DFT results

Within r²SCAN+rVV10 with HSE06 band edges, Ga vacancy in beta-GaSe (P63/mmc) (in the growth that favours it most) (remark: further charges may be stable) is found to have a defect formation energy at mid-gap of 1.55 eV.
Within r2SCAN, a neutral Nb vacancy in Nb5Si3B (P63/mcm) (site 4d at 1/3 2/3 0, Nb-rich) is found to have an energy of formation of 2.2 eV.
Within r2SCAN, the (001) surface of Hf2Nb2C3 (C2/m) (ending in Nb over C) is found to have a workfunction of 3.6 eV.
the O4SeTe(010) surface (Cc, #9) (O-terminated, with TeO2 beneath, from the bulk band edges) was studied in r2SCAN, where its valence band maximum below the vacuum level equals 7.4 eV.
Within r2SCAN, the (100) surface of WCoP (Pnma) (ending in W over Co) is found to have a workfunction of 4.2 eV.
Within r²SCAN with HSE06 band edges, the Nb_Si defect in AsMgPSi (Cc, #9) is found to have an emission linewidth at 300 K for electron capture by the +1 charge state of 0.21 eV.
The Se_i defect in Pt3Se8Ta2 (Pbam, #55) (in the growth regime where the defect forms most readily) was studied in r²SCAN with HSE06 band edges (remark: further charges may be stable), where its ΔEf(q = 0) with the Fermi energy at the VBM equals 1.61 eV, its ΔEf(q = -1) with the Fermi energy at the VBM equals 3.20 eV and its ΔEf(q = -2) with the Fermi energy at the VBM equals 4.61 eV.
Within r2SCAN, a configurationally random alloy of Sc0.5Hf0.5CoGe (Pnma, #62) is found to have a mean magnitude of ms(Sc) inside atomic spheres of 0.10 Bohr magnetons, a mean magnitude of ms(Hf) inside atomic spheres of 0.08 Bohr magnetons and a mean magnitude of ms(Co) inside atomic spheres of 0.81 Bohr magnetons.
Within r²SCAN with HSE06 band edges, N on O's site in Ba3SiO5 (I4/mcm) (site 16l at 0.13 0.63 0.34) is found to have an acceptor level (0/1-) above Ev of 1.50 eV and an acceptor level (0/1-) below Ec of 3.51 eV.
The (101) surface of Gd2TiO5 (Pnma) (ending in O over Ti) was studied in r2SCAN, where its position of filled surface states above the valence band edge equals 0.97 eV, its lowest empty surface level below the bottom of the conduction band equals 0.14 eV and its direction-averaged surface stress (tensile positive) equals 2.4 N/m.
Within r²SCAN+rVV10 with HSE06 band edges, the N_Se defect in CuSe3ThTl (Cmcm, #63) (Wyckoff site 8f, x = 0, y = 0.37, z = 0.57, optimal growth conditions for forming this defect) (remark: further charges may be stable) is found to have a defect formation energy at mid-gap of 1.34 eV.
Within r2SCAN, the CaBe2Ge2-type HoIr2Si2(100) surface (HoIr2Si2-terminated, with HoIr2Si2 beneath) is found to have a direction-averaged surface stress (tensile positive) of 2.4 N/m.